DFT results

formula; symmetry; system; theory; remark; result
WC-type zirconium monotelluride; -; ε = +2.4% along [11-20], all other strain components zero; r2SCAN; -; "mean nearest-neighbour distance 2.940 Å; d_min(Zr–first shell) 2.940 Å; longest Zr–neighbour distance in the first coordination sphere 2.952 Å"
V3N; P-6m2; on the lattice of Mn3N; PBEsol; -; "mean nearest-neighbour distance 2.051 Å; average distance from the V site to its first coordination shell 2.303 Å"
ZrMnIr; Imma; +1.5% (001) biaxial strain, out-of-plane dimension fixed; PBEsol; -; "mean nearest-neighbour distance 2.657 Å; d_min(Ir–first shell) 2.562 Å; longest Ir–neighbour distance in the first coordination sphere 3.033 Å"
LaAuO3; Ama2; on the lattice of LaCuO3; PBEsol; -; "mean nearest-neighbour distance 2.036 Å; mean distance between the gold site and the 4 closest atoms 1.965 Å"
ScTiP2; R-3m; using the ScHfP2 cell parameters; PBEsol; -; "mean nearest-neighbour distance 2.579 Å; mean distance between the titanium site and the 6 closest atoms 2.552 Å"
La4IrSeS2; P2/m; +2.4% uniaxial strain along [001], other dimensions held; r2SCAN; -; "mean nearest-neighbour distance 2.936 Å; d_min(La–first shell) 2.850 Å; longest La–neighbour distance in the first coordination sphere 3.143 Å"
Ag2MgSnSTe3; Cc; using the Ag2CdSnSTe3 cell parameters; r2SCAN; -; "mean nearest-neighbour distance 2.616 Å; mean distance between the magnesium site and the 4 closest atoms 2.742 Å"
TaMo2; P63/mmc; on the lattice of TaCr2; r2SCAN; -; "mean nearest-neighbour distance 2.528 Å; mean distance between the molybdenum site and the 6 closest atoms 2.449 Å"
Cd2SnSeTe2; Immm; on the lattice of Pb2SnSeTe2; PBEsol; -; "mean nearest-neighbour distance 3.087 Å; mean distance between the cadmium site and the 6 closest atoms 3.127 Å"
HgCd3Zn4Te8; R3m; +3.6% shear deformation between [0001] and [1-100]; HSE06; -; "mean nearest-neighbour distance 2.703 Å; d_min(Zn–first shell) 2.657 Å; longest Zn–neighbour distance in the first coordination sphere 2.723 Å"
WPt6Ti5; Cmmm; using the WRu6Ti5 cell parameters; r2SCAN; -; "mean nearest-neighbour distance 2.563 Å; mean distance between the platinum site and the 8 closest atoms 2.664 Å"
Pd2CoSn4; C2/m; +3% (001) biaxial strain, out-of-plane dimension fixed; r2SCAN; -; "mean nearest-neighbour distance 2.641 Å; d_min(Pd–first shell) 2.748 Å; longest Pd–neighbour distance in the first coordination sphere 3.630 Å"
iron monosilicide; P21/c; ε = +1.6% along [100], all other strain components zero; r2SCAN; -; "mean nearest-neighbour distance 2.308 Å; d_min(Si–first shell) 2.308 Å; longest Si–neighbour distance in the first coordination sphere 2.784 Å"
Au4TeSe5; I4/m; -; r2SCAN; doubtful: two programs disagree under PBEsol; mean nearest-neighbour distance 2.695 Å
LuCuO2; R-3m; ε = -2.4% along [1-100], all other strain components zero; HSE06; -; "mean nearest-neighbour distance 1.920 Å; d_min(Cu–first shell) 1.821 Å; longest Cu–neighbour distance in the first coordination sphere 1.821 Å"
TiTa2Ge2; P4/mbm; +6.75% shear deformation between [001] and [100]; r2SCAN; -; "mean nearest-neighbour distance 2.561 Å; d_min(Ti–first shell) 2.627 Å; longest Ti–neighbour distance in the first coordination sphere 2.637 Å"